First-principles data

Q: What does r2SCAN+D3(BJ)-ATM+SOC give for a neutral Sb vacancy in ZrNbSb (Pnma) (24-atom cell)?
A: The DOS within ~0.4 eV of E$_{F}$ is 0.566 states/eV per atom.

Q: What does LDA give for monoclinic Ca$_{2}$Sc$_{3}$Se$_{6}$ (C2/m, #12)?
A: The DOS within ~0.4 eV of E$_{F}$ is 0.303 states/eV per atom.

Q: What does PBEsol give for orthorhombic Nb$_{4}$Co$_{5}$NiAl$_{2}$ (Amm2, #38)?
A: The DOS within ~0.4 eV of E$_{F}$ is 1.231 states/eV per atom, the Voigt–Reuss–Hill shear modulus is 94.61 GPa, the Hill-averaged Young's modulus is 248.4 GPa, the highest phonon frequency at q = 0 for the cell used in the calculation is 451.9 cm⁻¹, the ν$_{VRH}$ is 0.313 and the longitudinal wave velocity of the polycrystalline aggregate is 6.444 km/s.

Q: What does SOGGA give for tellurium on the selenium site (Te$_{\mathrm{Se}}$) (site 2 of 2) in rhombohedral Y$_{8}$GaP$_{3}$Se$_{4}$ (R-3m, #166) (1 in 8)?
A: The DOS within ~0.4 eV of E$_{F}$ is 0.315 states/eV per atom.

Task: estimate the LDA result for Hf3AlN (Cmcm).
Answer: DOS within ~0.4 eV of E$_{F}$ 0.528 states/eV per atom

Task: estimate the r2SCAN result for a neutral hydrogen interstitial defect (H$_{\mathrm{i}}$) in monoclinic PdAu (C2/m, #12) (36-atom cell) (remark: doubtful: the average over energy may be far from the value at the Fermi level itself, and can even change the other way).
Answer: DOS within ~0.4 eV of E$_{F}$ 0.741 states/eV per atom

Task: estimate the PBEsol result for In substituting for Mg in MgGa2 (I4/mmm) (1 in 9).
Answer: DOS within ~0.4 eV of E$_{F}$ 0.403 states/eV per atom

Task: estimate the LDA result for orthorhombic ScTiCu$_{4}$Al$_{2}$ (Fddd, #70).
Answer: DOS within ~0.4 eV of E$_{F}$ 0.336 states/eV per atom

Q: What does r2SCAN+SOC give for ZnSe (Fm-3m)?
A: The DOS within ~0.4 eV of E$_{F}$ is 0.310 states/eV per atom.

Q: What does r2SCAN give for triclinic Hf$_{3}$Sn$_{2}$Se$_{5}$Te$_{5}$ (P1, #1)?
A: The DOS within ~0.4 eV of E$_{F}$ is 0.165 states/eV per atom.

Q: What does r2SCAN give for chlorine on the tellurium site (Cl$_{\mathrm{Te}}$) (site 2 of 2) in rhombohedral La$_{8}$Ge$_{3}$AsTe$_{4}$ (R-3m, #166) (1 in 8)?
A: The DOS within ~0.4 eV of E$_{F}$ is 0.282 states/eV per atom.

Q: What does r2SCAN+SOC give for a neutral La vacancy (12-fold site) in La2Pd5Ge2 (P4/mmm) (36-atom cell)?
A: The DOS within ~0.4 eV of E$_{F}$ is 0.509 states/eV per atom.

Q: What does PBEsol give for rhombohedral Sc$_{4}$Pt$_{2}$PdAg (R-3m, #166)?
A: The DOS within ~0.4 eV of E$_{F}$ is 0.712 states/eV per atom.

Task: estimate the r2SCAN result for Si substituting for Ga in Ba2Au6ZnGa (R-3m) (1 in 4).
Answer: DOS within ~0.4 eV of E$_{F}$ 0.399 states/eV per atom

Task: estimate the HSE06 result for gold on the aluminum site (Au$_{\mathrm{Al}}$) in hexagonal AlB$_{2}$ (aluminum diboride) (P6/mmm, #191) (6.25% Au).
Answer: DOS within ~0.4 eV of E$_{F}$ 0.117 states/eV per atom

Q: What does mBEEF give for a neutral cobalt monovacancy (V$_{\mathrm{Co}}$) in hexagonal W$_{2}$Ru$_{3}$Co$_{3}$ (P-6m2, #187) (24-atom cell)?
A: The DOS within ~0.4 eV of E$_{F}$ is 0.843 states/eV per atom.

Task: estimate the PBEsol result for silicon on the aluminum site (Si$_{\mathrm{Al}}$) in orthorhombic Fe$_{2}$CoAl (Pmmm, #47) (1 in 8).
Answer: DOS within ~0.4 eV of E$_{F}$ 0.779 states/eV per atom, spin polarization near E$_{F}$ -5.24 %, net spin magnetisation per cell 35.9 μB and maximum atom-resolved spin moment 2.503 μB

Q: What does HSE06 give for Ir substituting for As in Cu3AsS4 (P-43m) (1 in 4)?
A: The DOS within ~0.4 eV of E$_{F}$ is 0.073 states/eV per atom.

Q: What does MS-B86bl give for Nb substituting for Hf (site 2 of 4) in Hf7C3 (R-3m) (1 in 28)?
A: The DOS within ~0.4 eV of E$_{F}$ is 0.574 states/eV per atom.

Q: What does HSE06+D3(BJ) give for selenium on the sulfur site (Se$_{\mathrm{S}}$) (site 3 of 7) in monoclinic ordered Hf$_{0.5}$Zr$_{0.5}$S$_{1.75}$Te$_{0.25}$ (Pm, #6) (1 in 14)?
A: The DOS within ~0.4 eV of E$_{F}$ is 0.073 states/eV per atom.

Q: What does HSE06 give for orthorhombic Ti$_{4}$BN$_{2}$ (Cmcm, #63)?
A: The DOS within ~0.4 eV of E$_{F}$ is 0.303 states/eV per atom.

Task: estimate the r2SCAN result for a neutral titanium-on-niobium antisite defect (Ti$_{\mathrm{Nb}}$) (site 2 of 3) in trigonal Zr$_{2}$TiNb$_{3}$N$_{6}$ (P3m1, #156) (48-atom cell).
Answer: DOS within ~0.4 eV of E$_{F}$ 0.364 states/eV per atom

Task: estimate the MS-B86bl result for a neutral copper monovacancy (V$_{\mathrm{Cu}}$) (site 2 of 3) in tetragonal Sr$_{2}$Cu$_{4}$GeP$_{3}$ (P-4m2, #115) (40-atom cell).
Answer: DOS within ~0.4 eV of E$_{F}$ 0.325 states/eV per atom

Task: estimate the HSE06 result for Al substituting for Ge in Ti2Co3Ge (P63/mmc) (1 in 6).
Answer: DOS within ~0.4 eV of E$_{F}$ 0.616 states/eV per atom